[r2SCAN] N occupying the oxygen site in amorphous 2:1:1 In-Ga-Zn oxide, O site originally coordinated by Zn (1.97 Å) and three In (2.16, 2.18 and 2.26 Å) (remark: a learned potential made the glass; not checked against measurements, and a related check on crystals missed; a single hole may be bound too weakly; one site in one model): (+1/0) CTL below the CBM = 1.01 eV, (0/−1) CTL below the CBM = 0.62 eV, (+1/0) CTL above the VBM = 0.31 eV, (0/−1) CTL above the VBM = 0.70 eV
[DD-PBE0] substitutional fluorine impurity (F_O) in low-density (5.24 g cm⁻³) amorphous InGaZnO4, O site, d(Ga–O) = 1.82, 1.89 Å and d(Zn–O) = 2.03 Å in the defect-free cell (remark: a learned potential made the glass; not checked against measurements; one site in one model; includes a lasting rearrangement of the glass): (+1/−1) CTL below the CBM = -0.01 eV
[HSE06] +2 charged peroxide defect (self-trapped holes) in amorphous indium gallium zinc oxide (In:Ga:Zn = 1:3:2), averaged over sites at the valence band maximum (remark: a learned potential made the glass; not checked against measurements, and a related check on crystals missed): (+2/0) CTL below the CBM = 2.12 eV, (+2/0) CTL above the VBM = 0.71 eV
[HSE06] V_O+H complex in a-InGaO with In:Ga = 1:5, averaged over 9 sites with In1Ga2 surroundings (remark: a learned potential made the glass; not checked against measurements; the RPA puts such levels lower in energy; some of its traps are shallow in r2SCAN, and may ionise in a larger cell): (+1/−1) CTL below the CBM = -0.26 eV, trap depth below EC of the (+1/-1) level, after any downhill migration hop in each charge state = -0.42 eV
[HSE06 (relaxed in HSE06)] N occupying the oxygen site in amorphous 3:2:1 In-Ga-Zn oxide, O site, d(Ga–O) = 1.86, 1.95 Å and d(In–O) = 2.15 Å in the defect-free cell (remark: a learned potential made the glass; not checked against measurements, and a related check on crystals missed; one site in one model): (+1/0) CTL below the CBM = 0.74 eV, (0/−1) CTL below the CBM = 0.56 eV, (+1/−1) CTL above the VBM = 1.95 eV, (+1/0) CTL above the VBM = 1.86 eV, (0/−1) CTL above the VBM = 2.04 eV
[DD-PBE0] N on O's site in amorphous In-Zn oxide (In:Zn = 1:1), at an O site originally bonded to Zn at 1.86 Å, Zn at 1.88 Å, In at 2.07 Å (remark: a learned potential made the glass; not checked against measurements, and a related check on crystals missed; a single hole may be bound too weakly; one site in one model): (+1/0) CTL below the CBM = 1.12 eV, (0/−1) CTL below the CBM = 0.43 eV, (+1/0) CTL above the VBM = 1.43 eV, (0/−1) CTL above the VBM = 2.12 eV
[HSE06 (relaxed in HSE06)] interstitial O2 in amorphous In-Ga-O (In:Ga = 1:2), site by a void, relaxed structure for q = 0: triplet O2, zero metal coordination on each O (remark: a learned potential made the glass; not checked against measurements, and a related check on crystals missed; one site in one model): (0/−2) CTL below the CBM = 0.98 eV, (0/−1) CTL below the CBM = 1.16 eV, (−1/−2) CTL below the CBM = 0.81 eV
[HISS] N occupying the oxygen site in amorphous 4:2:3 In-Ga-Zn oxide, O site, original bond lengths 1.90 Å (Zn), 2.05 Å (In), 2.19 Å (In) (remark: a learned potential made the glass; not checked against measurements, and a related check on crystals missed; one site in one model; may include the glass's own relaxation): (+1/−1) CTL below the CBM = 1.00 eV, (+1/−1) CTL above the VBM = 2.12 eV